Calculated properties

formula & symmetry & theory & result \\
\hline
orthorhombic CoSiY & Pnma & DFT-r2SCAN & maximum on-site magnetic moment 1.09 Bohr magnetons; volume magnetization μ$_{0M}$ 0.00 T; spin polarization ratio at the Fermi energy (absolute value) 0.0 %; ferromagnetic stabilization energy relative to the lowest competing magnetic order -40 meV per magnetic atom \\
orthorhombic AlSrZn & Pnma & r2SCAN, for the best-conducting or the mean polarisation & energy of the lowest-lying plasmon mode for the most conducting or the mean polarization 11.63 eV \\
cubic LiMg & Pm$\bar{3}$m & PET-OMAD, quasi-harmonic to first order, on a structure that the potential relaxed and DFT didn't & MLIP-predicted CLTE at room temperature, averaged over the three axes 34.2 ×10⁻⁶ K⁻¹; thermodynamic Grüneisen parameter at room temperature computed with a machine-learned interatomic potential 1.32; constant-volume temperature derivative of pressure at room temperature from a machine-learned force field 2.46 MPa/K; α$_a$(300 K) from a machine-learned interatomic potential 34.2 ×10⁻⁶ K⁻¹; MLIP-predicted axial thermal expansion coefficient α$_b$ at room temperature 34.2 ×10⁻⁶ K⁻¹; linear thermal expansion coefficient α$_c$ at room temperature calculated with a machine learning interatomic potential 34.2 ×10⁻⁶ K⁻¹ \\
tetragonal Ca$_2$H$_4$Pd & I4/mmm & DFT-PBEsol & formation energy per atom -0.59 eV atom⁻¹ \\